- K2CuP (space group Cmcm, #63): HSE06 with spin-orbit coupling excess of the least direct gap over the band gap by HSE06 with spin-orbit coupling 0.11 eV, narrowing of HSE06's band gap by spin-orbit coupling 0.00 eV
- Cs2RbAu3P2 (space group R-3m): HSE06 with spin-orbit coupling excess of the least direct gap over the band gap by HSE06 with spin-orbit coupling 0.13 eV, narrowing of HSE06's band gap by spin-orbit coupling 0.11 eV
- MgMoTe2Br2 (space group P3m1, #156): HSE06 with spin-orbit coupling excess of the least direct gap over the band gap by HSE06 with spin-orbit coupling 0.00 eV, narrowing of HSE06's band gap by spin-orbit coupling 0.22 eV
- Ag2ZnI4 (space group I-4, #82): HSE06 with spin-orbit coupling excess of the least direct gap over the band gap by HSE06 with spin-orbit coupling 0.00 eV, narrowing of HSE06's band gap by spin-orbit coupling 0.32 eV
- Ge2Br (space group P-3m1): HSE06 with spin-orbit coupling excess of the least direct gap over the band gap by HSE06 with spin-orbit coupling 0.00 eV, narrowing of HSE06's band gap by spin-orbit coupling 0.13 eV
- LiPa3S8 (space group Amm2, #38): HSE06 with spin-orbit coupling excess of the least direct gap over the band gap by HSE06 with spin-orbit coupling 0.11 eV, narrowing of HSE06's band gap by spin-orbit coupling 0.19 eV
- KSbS2 (space group C2/c, #15): HSE06 with spin-orbit coupling excess of the least direct gap over the band gap by HSE06 with spin-orbit coupling 0.00 eV, narrowing of HSE06's band gap by spin-orbit coupling 0.07 eV
- wurtzite-stannite Cu2HgSiSe4: HSE06 with spin-orbit coupling excess of the least direct gap over the band gap by HSE06 with spin-orbit coupling 0.00 eV, narrowing of HSE06's band gap by spin-orbit coupling 0.05 eV
- GaGeSe (space group R-3m, #166): HSE06 with spin-orbit coupling excess of the least direct gap over the band gap by HSE06 with spin-orbit coupling 0.00 eV, narrowing of HSE06's band gap by spin-orbit coupling 0.05 eV
- KCu3S2 (space group C2/m, #12): HSE06 with spin-orbit coupling excess of the least direct gap over the band gap by HSE06 with spin-orbit coupling 0.12 eV, narrowing of HSE06's band gap by spin-orbit coupling 0.00 eV
- SrZrN2 (space group R-3m, #166): HSE06 with spin-orbit coupling excess of the least direct gap over the band gap by HSE06 with spin-orbit coupling 0.56 eV, narrowing of HSE06's band gap by spin-orbit coupling 0.02 eV
- HfZrSe2S4 (space group Pm, #6): HSE06 with spin-orbit coupling excess of the least direct gap over the band gap by HSE06 with spin-orbit coupling 0.32 eV, narrowing of HSE06's band gap by spin-orbit coupling 0.06 eV
- K3NaSr4Bi4 (space group P-3m1, #164): HSE06 with spin-orbit coupling excess of the least direct gap over the band gap by HSE06 with spin-orbit coupling 0.02 eV, narrowing of HSE06's band gap by spin-orbit coupling -0.18 eV
- β-SnSe: HSE06 with spin-orbit coupling excess of the least direct gap over the band gap by HSE06 with spin-orbit coupling 0.11 eV, narrowing of HSE06's band gap by spin-orbit coupling 0.03 eV
- CuGaSi2P4 (space group Pmn21, #31): HSE06 with spin-orbit coupling excess of the least direct gap over the band gap by HSE06 with spin-orbit coupling 0.08 eV, narrowing of HSE06's band gap by spin-orbit coupling 0.00 eV
- AuCl (space group I41/amd, #141): HSE06 with spin-orbit coupling excess of the least direct gap over the band gap by HSE06 with spin-orbit coupling 0.00 eV, narrowing of HSE06's band gap by spin-orbit coupling 0.36 eV
- BaPbW2O8 (space group I-4, #82): HSE06 with spin-orbit coupling excess of the least direct gap over the band gap by HSE06 with spin-orbit coupling 0.32 eV, narrowing of HSE06's band gap by spin-orbit coupling 0.43 eV
- PaPS (space group P21/c): HSE06 with spin-orbit coupling excess of the least direct gap over the band gap by HSE06 with spin-orbit coupling 0.08 eV, narrowing of HSE06's band gap by spin-orbit coupling 0.01 eV
- stannite Cu2HgGeS4 (space group I-42m, #121): HSE06 with spin-orbit coupling excess of the least direct gap over the band gap by HSE06 with spin-orbit coupling 0.00 eV, narrowing of HSE06's band gap by spin-orbit coupling 0.00 eV
- NH4In2I3 (space group P3m1, #156): HSE06 with spin-orbit coupling excess of the least direct gap over the band gap by HSE06 with spin-orbit coupling 0.04 eV, narrowing of HSE06's band gap by spin-orbit coupling 0.27 eV
- K2PtAs2 (space group Cmcm, #63): HSE06 with spin-orbit coupling excess of the least direct gap over the band gap by HSE06 with spin-orbit coupling 0.01 eV, narrowing of HSE06's band gap by spin-orbit coupling 0.01 eV
- HfSeS2 (space group P21/m): HSE06 with spin-orbit coupling excess of the least direct gap over the band gap by HSE06 with spin-orbit coupling 0.05 eV, narrowing of HSE06's band gap by spin-orbit coupling 0.04 eV
- NbOI2 (space group C2, #5): HSE06 with spin-orbit coupling excess of the least direct gap over the band gap by HSE06 with spin-orbit coupling 0.05 eV, narrowing of HSE06's band gap by spin-orbit coupling 0.09 eV
- AgSb2Se3Cl (space group C2/m, #12): HSE06 with spin-orbit coupling excess of the least direct gap over the band gap by HSE06 with spin-orbit coupling 0.04 eV, narrowing of HSE06's band gap by spin-orbit coupling 0.07 eV